Simulation summary

* Hg2Nb2O6Se in C2: r2SCAN, on the structure from r2SCAN, of the electrons alone, at long wavelengths r2SCAN refractive index 2.529, birefringence Δn (r2SCAN) 0.067